We ran r2SCAN on InPt₂Eu₂ (#15) and found that its mean Bader basin volume (Eu) is 20.3 Å³, its mean Bader basin volume (Pt) is 27.0 Å³ and its mean Bader basin volume (In) is 24.4 Å³.
We ran r2SCAN on PuLiClF₄ (#12) and found that its sizes of spin moments (with spin-orbit coupling, Pu) is 3.30 μB.